Simulation summary

Within PBEsol, the (100) surface of KGeNO (space group Pca21) (11.5 Å film) is found to have a valence band maximum below the vacuum level of 4.8 eV.
Within TPSS, the (10-10) surface of SrCa2O3 (space group P-3m1) (9.0 Å film) is found to have a valence band maximum below the vacuum level of 2.8 eV.
Within PBEsol, the (100) facet of Rb₂PdH₄ (space group P4₂/mnm) (8.7 Å slab) is found to have a valence band maximum below the vacuum level of 4.5 eV.
The (001) surface of K2TeBr4I2 (space group C2/m) (6.4 Å film) was studied in PBEsol, where its valence band maximum below the vacuum level equals 6.0 eV.
The (001) surface of BaSnF6 (space group Fm-3m) (13.6 Å film) was studied in PBEsol, where its valence band maximum below the vacuum level equals 8.7 eV.
The (010) facet of Mg₂Cd₃Se₂Te₃ (space group Cm) (8.9 Å slab) was studied in r²SCAN, where its valence band maximum below the vacuum level equals 5.9 eV.
Within PBEsol, the (11-20) facet of InGa₂AlO₆ (space group R-3) (7.8 Å slab) is found to have a valence band maximum below the vacuum level of 7.3 eV.
Within LDA, the (101) facet of Rb₂TeCl₆ (rubidium hexachlorotellurate) (space group I4/m) (11.8 Å slab) is found to have a valence band maximum below the vacuum level of 6.5 eV.
The (010) facet of Ba₆PtS₅ (space group C2/m) (20.1 Å slab) was studied in PBEsol, where its valence band maximum below the vacuum level equals 4.0 eV.
Within PBEsol, the (100) surface of NaCaClBr2 (space group Cmcm) (6.2 Å film) is found to have a valence band maximum below the vacuum level of 5.7 eV.
The (010) facet of Hg₂Zn₃S₄Se (space group Cm) (3.9 Å slab) was studied in r2SCAN+D4, where its valence band maximum below the vacuum level equals 6.1 eV.
Within PBEsol, the (100) surface of In4AlP2Sb3 (space group C2) (9.7 Å film) is found to have a valence band maximum below the vacuum level of 4.4 eV.
The (110) surface of Cs2SiH6 (space group Fm-3m) (8.9 Å film) was studied in N12, where its valence band maximum below the vacuum level equals 3.9 eV.
The (010) facet of PbSn₂Te₃ (space group Immm) (6.3 Å slab) was studied in HSE06, where its valence band maximum below the vacuum level equals 4.3 eV.
Within HSEsol, a neutral Se vacancy in a sheet of BSe (36-atom cell) is found to have a valence band maximum below the vacuum level of 4.8 eV.
Within LDA, the (110) facet of RbKS (space group Pnma) (10.6 Å slab) is found to have a valence band maximum below the vacuum level of 2.8 eV.
Within HSE06, the (101) facet of PtTe (space group P4₂/mmc) (10.2 Å slab) is found to have a valence band maximum below the vacuum level of 5.3 eV.
As measured, CdF2 (Fm-3m) has an ionisation energy of 11.7 eV (photoemission threshold, Ar-sputtered and annealed surface, UPS). Within HSE06, the (110) facet of CdF₂ (cadmium fluoride) (space group P4₂/mnm) (10.8 Å slab) is found to have a valence band maximum below the vacuum level of 9.2 eV.
Within HSE06, the (100) surface of Cs2NiCl5 (space group I4mm) (18.0 Å film) is found to have a valence band maximum below the vacuum level of 7.4 eV.
The (001) facet of PtS₂ (platinum disulfide) (space group Fd-3m) (12.5 Å slab) was studied in TPSS, where its valence band maximum below the vacuum level equals 5.5 eV.
A sheet of ZnRe2O8 (space group P-3m1) (2 layers) was studied in r2SCAN+rVV10, where its valence band maximum below the vacuum level equals 9.2 eV.
Within LDA, the (100) facet of GaAlN₂ (space group Pca2₁) (8.2 Å slab) is found to have a valence band maximum below the vacuum level of 5.9 eV.
Within HISS, the (11-20) facet of EuAuAs (space group P6₃/mmc) (8.8 Å slab) is found to have a valence band maximum below the vacuum level of 3.8 eV.
Within r²SCAN, the (111) facet of Li₂PtH₆ (lithium hexahydridoplatinate(IV)) (space group Fm-3m) (7.6 Å slab) is found to have a valence band maximum below the vacuum level of 6.5 eV.